Task: estimate the RPBE result for rhombohedral Ba3 Ir1 Mn2 O9 in R3m, No. 160 (under biaxial strain of -4.5% in the (0001) plane, other dimensions fixed).
Answer: maximum local spin moment 2.438 Bohr magnetons